DFT results

Task: estimate the r2SCAN meta-GGA result for VCr (space group Imma).
Answer: plasma frequency 5.44 eV, rms Fermi velocity 3.95 ×10⁵ m/s, resistivity times mean free path 7.36 ×10⁻¹⁶ Ω m², lowest plasma frequency 4.55 eV, highest plasma frequency 6.34 eV and resistivity times mean free path along best axis 5.29 ×10⁻¹⁶ Ω m²

Task: estimate the r2SCAN meta-GGA result for YPt4Ga (space group Cmcm).
Answer: plasma frequency 3.56 eV, rms Fermi velocity 4.58 ×10⁵ m/s, resistivity times mean free path 20.1 ×10⁻¹⁶ Ω m², lowest plasma frequency 2.20 eV, highest plasma frequency 4.80 eV and resistivity times mean free path along best axis 12.1 ×10⁻¹⁶ Ω m²

Q: What does r2SCAN meta-GGA give for SrNbO3 (space group Imma)?
A: The plasma frequency is 4.76 eV, the rms Fermi velocity is 6.81 ×10⁵ m/s, the resistivity times mean free path is 14.7 ×10⁻¹⁶ Ω m², the lowest plasma frequency is 4.72 eV, the highest plasma frequency is 4.81 eV and the resistivity times mean free path along best axis is 14.5 ×10⁻¹⁶ Ω m².

Q: What does r2SCAN meta-GGA give for MgMnCo (space group P4mm)?
A: The plasma frequency is 2.48 eV, the rms Fermi velocity is 2.47 ×10⁵ m/s, the resistivity times mean free path is 24.8 ×10⁻¹⁶ Ω m², the lowest plasma frequency is 0.45 eV, the highest plasma frequency is 3.02 eV and the resistivity times mean free path along best axis is 16.8 ×10⁻¹⁶ Ω m².

Q: What does r2SCAN meta-GGA give for Au5Ba3 (space group Cmcm, no. 63)?
A: The plasma frequency is 2.46 eV, the rms Fermi velocity is 4.33 ×10⁵ m/s, the resistivity times mean free path is 37.9 ×10⁻¹⁶ Ω m², the lowest plasma frequency is 2.25 eV, the highest plasma frequency is 2.80 eV and the resistivity times mean free path along best axis is 31.6 ×10⁻¹⁶ Ω m².

Q: What does r2SCAN meta-GGA give for CaGe2La3 (space group Pmc21, no. 26)?
A: The plasma frequency is 1.16 eV, the rms Fermi velocity is 1.82 ×10⁵ m/s, the resistivity times mean free path is 74.2 ×10⁻¹⁶ Ω m², the lowest plasma frequency is 0.92 eV, the highest plasma frequency is 1.26 eV and the resistivity times mean free path along best axis is 61.8 ×10⁻¹⁶ Ω m².

Q: What does r2SCAN meta-GGA give for CuIr2Zn (space group C2/m, no. 12)?
A: The plasma frequency is 5.42 eV, the rms Fermi velocity is 4.16 ×10⁵ m/s, the resistivity times mean free path is 8.61 ×10⁻¹⁶ Ω m², the lowest plasma frequency is 3.58 eV, the highest plasma frequency is 6.31 eV and the resistivity times mean free path along best axis is 7.27 ×10⁻¹⁶ Ω m².

Q: What does r2SCAN meta-GGA give for Ni8Pt6Zn (space group P-1)?
A: The plasma frequency is 4.43 eV, the rms Fermi velocity is 3.33 ×10⁵ m/s, the resistivity times mean free path is 11.4 ×10⁻¹⁶ Ω m², the lowest plasma frequency is 4.32 eV, the highest plasma frequency is 4.60 eV and the resistivity times mean free path along best axis is 10.5 ×10⁻¹⁶ Ω m².

Task: estimate the r2SCAN meta-GGA result for NiV3Zr2 (space group P63/mmc, no. 194).
Answer: plasma frequency 2.50 eV, rms Fermi velocity 2.24 ×10⁵ m/s, resistivity times mean free path 18.9 ×10⁻¹⁶ Ω m², lowest plasma frequency 2.11 eV, highest plasma frequency 3.12 eV and resistivity times mean free path along best axis 12.5 ×10⁻¹⁶ Ω m²

Q: What does r2SCAN meta-GGA give for Ca4Cd3In (space group I4/mmm, no. 139)?
A: The plasma frequency is 5.28 eV, the rms Fermi velocity is 7.32 ×10⁵ m/s, the resistivity times mean free path is 13.5 ×10⁻¹⁶ Ω m², the lowest plasma frequency is 5.16 eV, the highest plasma frequency is 5.53 eV and the resistivity times mean free path along best axis is 12.9 ×10⁻¹⁶ Ω m².

Task: estimate the r2SCAN meta-GGA result for Au4Er (space group I4/m, no. 87).
Answer: plasma frequency 4.98 eV, rms Fermi velocity 7.82 ×10⁵ m/s, resistivity times mean free path 17.1 ×10⁻¹⁶ Ω m², lowest plasma frequency 4.94 eV, highest plasma frequency 5.00 eV and resistivity times mean free path along best axis 16.3 ×10⁻¹⁶ Ω m²

Task: estimate the r2SCAN meta-GGA result for Mg8In2Ga (space group Immm).
Answer: plasma frequency 5.09 eV, rms Fermi velocity 8.59 ×10⁵ m/s, resistivity times mean free path 17.1 ×10⁻¹⁶ Ω m², lowest plasma frequency 5.00 eV, highest plasma frequency 5.23 eV and resistivity times mean free path along best axis 16.7 ×10⁻¹⁶ Ω m²

Q: What does r2SCAN meta-GGA give for InLaMgY (space group F-43m, no. 216)?
A: The plasma frequency is 2.55 eV, the rms Fermi velocity is 3.13 ×10⁵ m/s and the resistivity times mean free path is 25.4 ×10⁻¹⁶ Ω m².

Q: What does r2SCAN meta-GGA give for CuMg2Sn (space group P21/m, no. 11)?
A: The plasma frequency is 5.31 eV, the rms Fermi velocity is 8.73 ×10⁵ m/s, the resistivity times mean free path is 16.3 ×10⁻¹⁶ Ω m², the lowest plasma frequency is 3.60 eV, the highest plasma frequency is 6.02 eV and the resistivity times mean free path along best axis is 12.9 ×10⁻¹⁶ Ω m².

Q: What does r2SCAN meta-GGA give for CrRh6W (space group P4/mmm, no. 123)?
A: The plasma frequency is 5.57 eV, the rms Fermi velocity is 4.60 ×10⁵ m/s, the resistivity times mean free path is 8.03 ×10⁻¹⁶ Ω m², the lowest plasma frequency is 5.42 eV, the highest plasma frequency is 5.64 eV and the resistivity times mean free path along best axis is 7.99 ×10⁻¹⁶ Ω m².

Q: What does r2SCAN meta-GGA give for MgMnVS4 (space group Imm2)?
A: The plasma frequency is 1.26 eV, the rms Fermi velocity is 1.78 ×10⁵ m/s, the resistivity times mean free path is 60.0 ×10⁻¹⁶ Ω m², the lowest plasma frequency is 1.08 eV, the highest plasma frequency is 1.45 eV and the resistivity times mean free path along best axis is 47.3 ×10⁻¹⁶ Ω m².